triclinic C₈H₁₂Cl₆N₆O₂Sn [P1̄] was studied in r²SCAN+rVV10, where its calculated minimum direct energy gap equals 3.27 eV and its bandgap calculated with spin–orbit coupling (SOC) equals 3.17 eV.